Simulation summary

cubic diamond (carbon), substitutional Mg impurity neighboring a single vacancy (Mg_C–V_C), charge -1, spin 3/2, about C2h symmetry, nucleus: C with 3 C at 1.49 to 1.51 Å and 1 Mg at 2.09 Å, with the most spin, mean of 4 alike by PBEsol on HSE06 geometries (remark: the ground state is unsure; not a gapped ground state in this method) => isotropic ¹³C hyperfine coupling constant 37.1 MHz, ¹³C anisotropic hyperfine parameter b (A∥ = a + 2b) 14.2 MHz, integrated spin magnetization in the atom's Voronoi volume 0.378 electrons
3C-silicon carbide [F-43m], Si-site Al neighboring a C-site vacancy (Al_Si–V_C), 3C polytype, charge 0, spin 1/2, about Cs symmetry, nucleus: C with 4 Si at 1.86 to 1.89 Å, 4.88 Å from the atom with the most spin, mean of 2 alike by hybrid DFT (HSE06) => isotropic ¹³C hyperfine coupling constant 24.4 MHz, ¹³C anisotropic hyperfine parameter b (A∥ = a + 2b) 3.53 MHz, integrated spin magnetization in the atom's Voronoi volume 0.037 electrons, l = 0 projected spin population in the atom's PAW sphere 0.004 electrons, site-projected net spin of p character (PAW sphere) 0.018 electrons